Simulation summary

Crystal	Functional	Remark	Result
reaction MoH2(EtCp)2* + O* → MoH2(cyclo[C(CHCH3)CHCHCHCH])(EtCp)* + OH* on Mo(110)	harmonic transition-state theory on r2SCAN+rVV10//rev-vdW-DF2	the same calculation in rev-vdW-DF2 missed its lab check on barriers	log10 of the forward rate constant in site⁻¹ s⁻¹ at 200 °C and unit coverages -1.4; log10 of the forward rate constant in site⁻¹ s⁻¹ at 300 °C and unit coverages 1.0; log10 of the forward rate constant in site⁻¹ s⁻¹ at 400 °C and unit coverages 2.7; base-10 logarithm of the per-site reverse rate constant in s⁻¹ at 300 °C and unit coverages 3.6
the reaction HCOOH* + F* → HCOO* + HF* on Ru(0001)	harmonic transition-state theory on rev-vdW-DF2	this method missed its lab check on barriers; a lower minimum lies just before the saddle	log10 of the forward rate constant in site⁻¹ s⁻¹ at 200 °C and unit coverages 13.0; log10 of the forward rate constant in site⁻¹ s⁻¹ at 300 °C and unit coverages 13.1; log10 of the forward rate constant in site⁻¹ s⁻¹ at 400 °C and unit coverages 13.1